Simulation summary

Compound & Symmetry & Functional & V/N [A^3/atom] \\
\hline
Cl2 Cs1 I4 Nb1 & Cm & HSEsol & 39.8 \\
Cl2 F2 K1 Ti1 & Cmmm & r2SCAN+U & 21.4 \\